Calculated properties

When a Ga atom (neighbours O at 1.82, 1.86 and 1.93 Å; H at 1.55 Å; nearest metal Ga at 3.20 Å; 1.55 Å from the defect) at an O vacancy holding one H (charge -1; as H on metal; the missing O was bonded to 2 Ga and 1 Zn; nearest metals Zn at 1.2 Å, Ga at 1.8 Å, Ga at 2.2 Å, Zn at 3.1 Å and Zn at 3.6 Å) in amorphous 1:3:2 indium-gallium-zinc oxide is calculated with LAK ΔSCF on r2SCAN geometries (remark: not checked against measurements; a learned potential made the glass; metals trap two of the electrons, and in HSE06 such forms are almost never as stable as charge +1; includes a lasting rearrangement of the glass; without the cell's charged background, about 0.2 eV higher per unit of positive charge), the core-level Ga 2p binding-energy shift (relative to its element's mean in the defect-free film) is -0.39 eV.
When a P dopant on a N site paired with an As dopant on a N site in wurtzite gallium nitride (charge +2, atom: Ga with 2 N at 1.85 Å, 1 P at 2.26 Å, 1 As at 2.33 Å and 1 Ga at 2.70 Å, 2.3 Å from the defect) is calculated with HSE06 ΔSCF on r2SCAN geometries (remark: such values missed their lab check, which had only other elements), the core-level Ga 2p binding-energy shift (relative to the perfect crystal) is 1.37 eV.
We ran r2SCAN ΔSCF on interstitial H next to interstitial H in zinc-blende GaAs (space group F-43m) (charge 0, atom: Ga with 4 As at 2.44 to 2.49 Å, 2.3 Å from the defect) (remark: such values missed their lab check, which had only other elements; one k-point can split like atoms by about 0.3 eV) and found that its core-level Ga 2p binding-energy shift (relative to the perfect crystal) is 0.00 eV, its initial-state part of the Ga 2p shift (relative to the perfect crystal) is 0.00 eV and its final-state (screening) part of the Ga 2p shift (relative to the perfect crystal) is 0.00 eV.
When a Ga atom (with a share of the trapped electrons; neighbours O at 1.86, 1.86 and 1.92 Å; nearest metal In at 2.61 Å; 2.62 Å from the defect) at an O vacancy holding one H (charge -1; as H on metal; the missing O was bonded to 3 In and 1 Ga; nearest metals In at 2.2 Å, In at 2.2 Å, Ga at 2.6 Å, In at 2.9 Å and In at 3.0 Å) in amorphous 4:1:1 indium-gallium-zinc oxide is calculated with r2SCAN ΔSCF (remark: not checked against measurements; a learned potential made the glass; metals trap two of the electrons, and in HSE06 such forms are almost never as stable as charge +1; includes a lasting rearrangement of the glass; without the cell's charged background, about 0.2 eV higher per unit of positive charge), the core-level Ga 2p binding-energy shift (relative to its element's mean in the defect-free film) is -0.23 eV.
When a vacant O site in IGZO (InGaZnO4) (space group P2/m, no. 10) (Ga and Zn ordered in rows, charge +2, on the O site with 1 Ga at 1.94 Å and 3 In at 2.21 to 2.23 Å, atom: Ga with 4 O at 1.83 to 1.89 Å, 5.1 Å from the defect) is calculated with r2SCAN ΔSCF (remark: such values missed their lab check, which had only other elements), the core-level Ga 2p binding-energy shift (relative to the perfect crystal) is 0.86 eV, the initial-state part of the Ga 2p shift (relative to the perfect crystal) is 0.88 eV and the final-state (screening) part of the Ga 2p shift (relative to the perfect crystal) is -0.02 eV.
We ran LAK ΔSCF on r2SCAN geometries on a Ga atom (neighbours O at 1.82, 1.84, 1.89 and 2.02 Å; nearest metal Ga at 2.77 Å; 2.45 Å from the defect) at an O vacancy (charge +2; the missing O was bonded to 3 Ga; nearest metals Ga at 2.4 Å, Ga at 2.4 Å, Ga at 3.0 Å, Ga at 3.2 Å and Ga at 3.5 Å) in Ga2O3 in the amorphous phase (remark: not checked against measurements; a learned potential made the glass; includes a lasting rearrangement of the glass; without the cell's charged background, about 0.2 eV higher per unit of positive charge) and found that its core-level Ga 2p binding-energy shift (relative to its element's mean in the defect-free film) is 0.74 eV.
We ran r2SCAN ΔSCF on a Ga atom (with a share of the trapped electrons; neighbours O at 1.86, 1.86 and 2.10 Å; nearest metal Ga at 2.38 Å; 2.36 Å from the defect) at interstitial H (charge -1; as a hydroxyl; nearest metals Ga at 2.4 Å, Ga at 2.4 Å, Ga at 2.5 Å, Ga at 2.5 Å and Ga at 2.6 Å) in a-Ga-Zn-O (cation ratio Ga:Zn = 2:1) (remark: not checked against measurements; a learned potential made the glass; metals trap two of the electrons, and in HSE06 such forms are almost never as stable as charge +1; without the cell's charged background, about 0.2 eV higher per unit of positive charge) and found that its core-level Ga 2p binding-energy shift (relative to its element's mean in the defect-free film) is -0.19 eV.
When a Ga atom (neighbours O at 1.81, 1.82 and 1.84 Å; H at 1.67 Å; nearest metal In at 3.12 Å; 1.66 Å from the defect) at an O vacancy holding two H (charge +2; as one H on metal and a hydroxyl; the missing O was bonded to 2 In and 1 Ga; nearest metals Ga at 1.7 Å, In at 2.1 Å, Zn at 3.2 Å, In at 3.3 Å and Zn at 3.4 Å) in amorphous 5:1:6 indium-gallium-zinc oxide is calculated with HSE06 ΔSCF on r2SCAN geometries (remark: not checked against measurements; a learned potential made the glass; without the cell's charged background, about 0.2 eV higher per unit of positive charge), the core-level Ga 2p binding-energy shift (relative to its element's mean in the defect-free film) is 0.43 eV.
We ran HSE06 ΔSCF on r2SCAN geometries on a Ga atom (with a share of the trapped electrons; neighbours O at 1.87, 1.88 and 1.99 Å; nearest metal Ga at 2.65 Å; 2.61 Å from the defect) at an O vacancy holding one H (charge -1; as H on metal; the missing O was bonded to 1 In and 2 Ga; nearest metals Ga at 2.0 Å, In at 2.1 Å, Ga at 2.2 Å, Ga at 2.6 Å and Ga at 3.4 Å) in amorphous 2:3:1 indium-gallium-zinc oxide (remark: not checked against measurements; a learned potential made the glass; it may ionize in a larger cell; metals trap two of the electrons, and in HSE06 such forms are almost never as stable as charge +1; without the cell's charged background, about 0.2 eV higher per unit of positive charge) and found that its core-level Ga 2p binding-energy shift (relative to its element's mean in the defect-free film) is -1.02 eV.
We ran LAK ΔSCF on r2SCAN geometries on a Ga atom (neighbours O at 1.84, 1.93, 1.96 and 2.08 Å; H at 1.60 Å; nearest metal Ga at 2.86 Å; 1.6 Å from the defect) at interstitial H (charge -1; as H on metal; nearest metals Ga at 1.6 Å, Ga at 1.7 Å, Ga at 2.9 Å, Ga at 3.1 Å and Ga at 3.2 Å) in amorphous In-Ga-Zn oxide (In:Ga:Zn = 1:4:1) (remark: not checked against measurements; a learned potential made the glass; usually not the lowest form at this charge; without the cell's charged background, about 0.2 eV higher per unit of positive charge) and found that its core-level Ga 2p binding-energy shift (relative to its element's mean in the defect-free film) is -0.17 eV.
When a Ga atom (bonded to 4 P at 2.36 Å; 8.2 Å into the GaP from the interface) in a stack of pseudomorphic GaP/Si(001) is calculated with PBEsol ΔSCF on HSE06 geometries (remark: atoms' shifts narrowly missed their lab check; one small model of the interface), the core-level Ga 2p binding-energy shift (relative to the mean line inside the GaP) is 0.00 eV, the initial-state part of the Ga 2p shift (relative to the mean line inside the GaP) is 0.00 eV and the final-state (screening) part of the Ga 2p shift (relative to the mean line inside the GaP) is 0.00 eV.
We ran HSE06 ΔSCF on r2SCAN geometries on a Ga atom (neighbours O at 1.88, 1.88, 1.93 and 1.97 Å; H at 1.69 Å; nearest metal Ga at 2.79 Å; 1.69 Å from the defect) at interstitial H (charge -1; as H on metal; nearest metals Ga at 1.7 Å, Ga at 1.8 Å, Ga at 2.3 Å, Ga at 2.8 Å and In at 3.3 Å) in a-In-Ga-O (cation ratio In:Ga = 1:5) (remark: not checked against measurements; a learned potential made the glass; usually not the lowest form at this charge; without the cell's charged background, about 0.2 eV higher per unit of positive charge) and found that its core-level Ga 2p binding-energy shift (relative to its element's mean in the defect-free film) is -0.43 eV.
We ran HSE06 ΔSCF on r2SCAN geometries on a Ga atom (with a share of the trapped electrons; neighbours O at 1.83, 1.88 and 1.98 Å; nearest metal Ga at 2.44 Å; 1.7 Å from the defect) at an O vacancy holding one H (charge -1; as H on metal; the missing O was bonded to 3 Ga; nearest metals Ga at 1.5 Å, Ga at 1.7 Å, Ga at 1.9 Å, Ga at 3.3 Å and Ga at 3.5 Å) in a-Ga-Zn-O (cation ratio Ga:Zn = 5:1) (remark: not checked against measurements; a learned potential made the glass; metals trap two of the electrons, and in HSE06 such forms are almost never as stable as charge +1; without the cell's charged background, about 0.2 eV higher per unit of positive charge) and found that its core-level Ga 2p binding-energy shift (relative to its element's mean in the defect-free film) is -0.55 eV.
When a Ga atom (bonded to 4 N at 1.95 to 1.97 Å; 3.4 Å from the defect's centre; 6.1 Å into the Al0.25Ga0.75N from the interface at the N face (000-1) of GaN) at interstitial H (charge +1; 4.9 Å into the Al0.25Ga0.75N from the interface at the N face (000-1) of GaN) in a stack of commensurately strained Al0.25Ga0.75N on (0001) GaN is calculated with r2SCAN ΔSCF on HSE06 geometries (remark: atoms' shifts narrowly missed their lab check; one small model of the interface; the alloy is an ordered stand-in), the core-level Ga 2p binding-energy shift (relative to the same atom without the defect) is 0.36 eV.
We ran r2SCAN ΔSCF on a Ga atom (neighbours O at 1.75, 1.76 and 1.77 Å; nearest metal Zn at 3.01 Å; 2.41 Å from the defect) at an O vacancy (charge +2; the missing O was bonded to 2 Ga and 2 Zn; nearest metals Zn at 2.4 Å, Ga at 2.4 Å, Zn at 2.5 Å, Ga at 3.0 Å and Zn at 3.1 Å) in amorphous 1:3:6 indium-gallium-zinc oxide (remark: not checked against measurements; a learned potential made the glass; without the cell's charged background, about 0.2 eV higher per unit of positive charge) and found that its core-level Ga 2p binding-energy shift (relative to its element's mean in the defect-free film) is 0.78 eV.
When a Ga atom (with a share of the trapped electrons; neighbours O at 1.86, 1.88, 1.98 and 2.05 Å; nearest metal In at 2.70 Å; 3.07 Å from the defect) at an O vacancy holding one H (charge -1; as H on metal; the missing O was bonded to 4 In; nearest metals In at 2.1 Å, In at 2.3 Å, In at 2.3 Å, In at 2.6 Å and Ga at 3.1 Å) in amorphous In-Ga oxide (In:Ga = 1:1) is calculated with HSE06 ΔSCF on r2SCAN geometries (remark: not checked against measurements; a learned potential made the glass; it may ionize in a larger cell; metals trap two of the electrons, and in HSE06 such forms are almost never as stable as charge +1; without the cell's charged background, about 0.2 eV higher per unit of positive charge), the core-level Ga 2p binding-energy shift (relative to its element's mean in the defect-free film) is -0.49 eV.
When a Ga atom (neighbours O at 1.82, 1.85 and 1.86 Å; H at 1.65 Å; nearest metal Ga at 2.98 Å; 1.65 Å from the defect) at an O vacancy holding one H (charge +1; as H on metal; the missing O was bonded to 1 In and 2 Ga; nearest metals Ga at 1.8 Å, In at 1.9 Å, Ga at 2.2 Å, Ga at 3.6 Å and Ga at 3.7 Å) in amorphous 1:2:1 indium-gallium-zinc oxide is calculated with LAK ΔSCF on r2SCAN geometries (remark: not checked against measurements; a learned potential made the glass; includes a lasting rearrangement of the glass; without the cell's charged background, about 0.2 eV higher per unit of positive charge), the core-level Ga 2p binding-energy shift (relative to its element's mean in the defect-free film) is -0.01 eV.
When a Ga atom (with a share of the trapped electrons; neighbours O at 1.85, 1.87 and 1.90 Å; nearest metal In at 2.80 Å; 1.52 Å from the defect) at an O vacancy holding one H (charge -1; as H on metal; the missing O was bonded to 2 In and 1 Ga; nearest metals Ga at 1.5 Å, In at 1.7 Å, In at 2.3 Å, Ga at 3.8 Å and In at 3.9 Å) in amorphous 2:1:1 indium-gallium-zinc oxide is calculated with LAK ΔSCF on r2SCAN geometries (remark: not checked against measurements; a learned potential made the glass; metals trap two of the electrons, and in HSE06 such forms are almost never as stable as charge +1; without the cell's charged background, about 0.2 eV higher per unit of positive charge), the core-level Ga 2p binding-energy shift (relative to its element's mean in the defect-free film) is -0.34 eV.
When a Ga atom (with a share of the trapped electrons; neighbours O at 1.90, 1.92 and 1.94 Å; nearest metal Ga at 2.55 Å; 2.93 Å from the defect) at interstitial H (charge -1; as a hydroxyl; nearest metals Zn at 2.5 Å, Zn at 2.7 Å, Zn at 2.8 Å, Ga at 2.9 Å and Ga at 3.0 Å) in amorphous Ga-Zn oxide (Ga:Zn = 1:2) is calculated with HSE06 ΔSCF on r2SCAN geometries (remark: not checked against measurements; a learned potential made the glass; it may ionize in a larger cell; metals trap two of the electrons, and in HSE06 such forms are almost never as stable as charge +1; without the cell's charged background, about 0.2 eV higher per unit of positive charge), the core-level Ga 2p binding-energy shift (relative to its element's mean in the defect-free film) is -1.41 eV.
We ran HSE06 ΔSCF on r2SCAN geometries on a Ga atom (neighbours O at 1.85, 1.86 and 1.92 Å; H at 1.57 Å; nearest metal In at 3.15 Å; 1.57 Å from the defect) at an O vacancy holding one H (charge +1; as H on metal; the missing O was bonded to 2 In and 1 Ga; nearest metals Ga at 1.8 Å, In at 2.6 Å, In at 2.6 Å, Ga at 2.9 Å and In at 3.6 Å) in a-In-Ga-O (cation ratio In:Ga = 3:1) (remark: not checked against measurements; a learned potential made the glass; without the cell's charged background, about 0.2 eV higher per unit of positive charge) and found that its core-level Ga 2p binding-energy shift (relative to its element's mean in the defect-free film) is 0.24 eV.
When a Ga atom (bonded to 4 O at 1.83 to 1.88 Å; 5.3 Å into the β-Ga2O3 from the interface) in a stack of SiO2 (amorphous) on Ga2O3(010) (β phase) is calculated with r2SCAN ΔSCF on HSE06 geometries (remark: atoms' shifts narrowly missed their lab check; one small model of the interface), the core-level Ga 2p binding-energy shift (relative to the mean line inside the β-Ga2O3) is 0.15 eV.
We ran r2SCAN ΔSCF on a Ga atom (neighbours O at 1.81, 1.81 and 1.84 Å; H at 1.73 Å; nearest metal Zn at 2.72 Å; 1.73 Å from the defect) at an O vacancy holding two H (charge 0; as two H on metals; the missing O was bonded to 1 Ga and 2 Zn; nearest metals Zn at 1.8 Å, Zn at 1.9 Å, Ga at 2.4 Å, Zn at 3.3 Å and Ga at 3.3 Å) in amorphous 1:1:4 indium-gallium-zinc oxide (remark: not checked against measurements; a learned potential made the glass) and found that its core-level Ga 2p binding-energy shift (relative to its element's mean in the defect-free film) is 0.44 eV.
We ran HSE06 ΔSCF on r2SCAN geometries on a Ga atom (neighbours O at 1.82, 1.83, 1.85 and 1.91 Å; nearest metal Ga at 2.91 Å; 2.4 Å from the defect) at interstitial H (charge +1; as a hydroxyl; nearest metals Ga at 2.4 Å, Ga at 2.6 Å, In at 2.8 Å, Zn at 3.1 Å and In at 3.3 Å) in amorphous 1:1:2 indium-gallium-zinc oxide (remark: not checked against measurements; a learned potential made the glass; without the cell's charged background, about 0.2 eV higher per unit of positive charge) and found that its core-level Ga 2p binding-energy shift (relative to its element's mean in the defect-free film) is 0.25 eV.